Calculated properties

* Ti₇O₉N₂ (C2/m): DFT (r2SCAN) density 4.32 g/cm³, energy above competing phases 94 meV/atom, cohesive energy 6.66 eV/atom, states at Fermi level 0.24 per eV per atom
* Zn₂GeO₄ (Pmn2₁): DFT (r2SCAN) density 4.78 g/cm³, cohesive energy 4.31 eV/atom; vs experimental value: Zn2GeO4 (hexagonal, R-3): density 4.82 g/cm³
* Co₃CuAl₄Si₂ (P3̄m1): DFT (r2SCAN) density 5.20 g/cm³, energy above competing phases 24 meV/atom, cohesive energy 4.58 eV/atom, states at Fermi level 0.26 per eV per atom
* Be₃PtTe₄ (P4₂/mmc): r²SCAN+rVV10 density 6.54 g/cm³, energy above competing phases 85 meV/atom, cohesive energy 3.87 eV/atom
* Zn₃Ga₂Te₄ (Pmm2): r²SCAN+rVV10 density 5.54 g/cm³, energy above competing phases 38 meV/atom, cohesive energy 2.76 eV/atom
* Mg₆HgZn₃ (P6₃mc): DFT (r2SCAN) density 4.57 g/cm³, energy above competing phases 54 meV/atom, cohesive energy 1.61 eV/atom, states at Fermi level 0.31 per eV per atom
* InSb₃S₆ (C2/m): r²SCAN+rVV10 density 4.65 g/cm³, energy above competing phases 81 meV/atom, cohesive energy 3.31 eV/atom
* TiV₂O₆ (P4₂/mnm): r²SCAN+U density 4.52 g/cm³, energy above competing phases 19 meV/atom